Simulation summary

Compound, Space group, Case, Functional, Result
delafossite AgScO2, R-3m, -, HSE06, net spin moment 0.00 μ_B/atom
DyNi2BeSi, P4/nmm, -, r2SCAN, E_f -0.61 eV/atom
BiSbBr4Cl2 (11-1), C2, -, optB86b-vdW, surface energy 0.22 J m⁻²
LiRhSe2, P-3m1, -, HSE06, computed smallest valence-to-conduction band separation at the same k-point 1.54 eV
surface of H3CO–Si(O)(O)–Si–NH2 dimers at a strain of +0.5%, -, -, r2SCAN ΔSCF with a full core hole, O 1s core-level shift 0.34 eV; left-atom Si 2p core level shift 2.56 eV; Si 2p binding energy shift of the right atom 0.81 eV
RbInCl2F2 (001), P4/mmm, -, r2SCAN+rVV10, χ (semilocal DFT) 3.50 eV; ionisation potential from a semi-local functional 7.58 eV
La2Os, Pnnm, (010) surface, PBE, surface energy 0.83 J m⁻²
Hg3In3As4Se2, P-4m2, "(001) surface, another cut", PBE, surface energy 0.77 J m⁻²
CsAuF6, R-3, -, DD-r2SCANH with spin-orbit coupling, computed VBM–CBM gap 7.31 eV
Ba2BiInO6, I4/mmm, -, r2SCAN, average volume per atom 15.2 Å3/atom
Cu3SnS4, I-42m, -, r2SCAN, E_f -0.44 eV/atom
ScS2 (10-11), P-3m1, -, PBE, surface energy 0.14 J m⁻²